Task: estimate the r2SCAN result for Y$_{3}$Sb$_{5}$O$_{12}$ [I-43m].
Answer: net magnetization 0.0 μB/atom

Q: What does r2SCAN give for Zn$_{10}$Pd$_{3}$ [Cm]?
A: The net magnetization is 0.0 μB/atom.

Task: estimate the HSE06 result for HfTe4 [P21/m].
Answer: net magnetization 0.0 μB/atom

Task: estimate the r2SCAN result for PbMoTi$_{2}$ [P4/mmm].
Answer: net magnetization 0.0 μB/atom

Q: What does r2SCAN give for ordered Ge$_{0.25}$Si$_{0.75}$O$_{2}$ [P3$_{2}$21]?
A: The net magnetization is 0.0 μB/atom.

Task: estimate the r2SCAN result for half-Heusler PdLuSb [F-43m].
Answer: net magnetization 0.0 μB/atom

Q: What does r2SCAN give for Co2DyGe2 [I4/mmm] (remark: 4f moments left out)?
A: The net magnetization is 0.0 μB/atom.

Task: estimate the r2SCAN result for CaVO2 [I41/amd].
Answer: net magnetization 0.0 μB/atom

Q: What does r2SCAN give for Pb$_{3}$AgZr$_{5}$ [P6$_{3}$/mcm] (remark: the magnetic order is undecided)?
A: The net magnetization is 0.0 μB/atom.

Task: estimate the r2SCAN result for HfS$_{2}$ [P-3m1].
Answer: net magnetization 0.0 μB/atom

Task: estimate the HSE06 result for La$_{2}$GeH$_{2}$ [P-3m1].
Answer: net magnetization 0.0 μB/atom

Task: estimate the r2SCAN result for cubic Laves phase Co$_{2}$Nb.
Answer: net magnetization 1.1 μB/atom